DFT results

DFT-PBE run on AgAu2 (space group Cmcm, orthorhombic), under biaxial strain of -1% in the (001) plane finished: volume = 18 Å³/atom